DFT results

MgI2/In2Se3-tet bilayer by HSE06 with r2SCAN's spin-orbit shift → calculated band gap of the bottom layer 1.50 eV, calculated band gap of the top layer 4.25 eV
MoSTe/WTeSe bilayer by HSE06 with r2SCAN's spin-orbit shift → calculated band gap of the bottom layer 1.49 eV, calculated band gap of the top layer 1.49 eV